Computed values

According to DFT (r2SCAN), W<sub>Al</sub> in α-AlF<sub>3</sub> has a minimum W–F interatomic distance in charge state 0 of 2.03 Å, an off-center displacement of W (charge state 0) of 0.00 Å, a minimum W–F interatomic distance in charge state -1 of 1.96 Å, an off-center displacement of W (charge state -1) of 0.51 Å, a minimum W–F interatomic distance in charge state -2 of 1.98 Å and an off-center displacement of W (charge state -2) of 0.83 Å.
According to DFT (r2SCAN), W<sub>i</sub> in fluorite CaF<sub>2</sub> (remark: the guest may have taken a host atom's site) has a minimum W–F interatomic distance in charge state +5 of 1.92 Å.